Simulation summary

## hexagonal Nb<sub>4</sub>SiC<sub>2</sub>(10-11) surface in P6<sub>3</sub>/mmc
DFT (r2SCAN) results
work function: 3.9 eV

## tetragonal Ta<sub>5</sub>Se<sub>2</sub>(001) surface in I4/mmm
r²SCAN+D4 results
work function: 3.8 eV

## V5Ge3 in I4/mcm, (110) surface
DFT (r2SCAN) results
work function: 4.8 eV

## orthorhombic MgNi<sub>2</sub>P(101) surface in Pnma, spin-restricted
DFT (r2SCAN) results
work function: 3.7 eV

## Pt5Si2 in C2/c, (11-2) surface
DFT (r2SCAN) results
work function: 5.3 eV

## B19 VPt(100) surface in Pmma
DFT (r2SCAN) results
work function: 4.6 eV

## fluorite-type PtSn2 in Fm-3m, (211) surface
DFT (LDA) results
work function: 4.6 eV

## orthorhombic Zr<sub>2</sub>Cu<sub>2</sub>Al(041) surface in Cmmm
DFT (r2SCAN) results
work function: 3.8 eV